Simulation summary

[r²SCAN+rVV10] Nb4CrMoB4 (space group No. 83): E_form = -0.7 eV per atom
[rVV10] C14H12F4Br2N2 (space group P21/c) (remark: doubtful: two programs disagree under rVV10): cell volume per atom = 11 Å^3/atom
[DFT-PBEsol] Co4NiVS8 (space group R3m), +2% biaxial strain in the (0001) plane: cell volume per atom = 14 Å^3/atom
[DFT-r2SCAN] Rb3MnFe2F9 (space group P4/mmm): magnetic moment = 0.3 μB per atom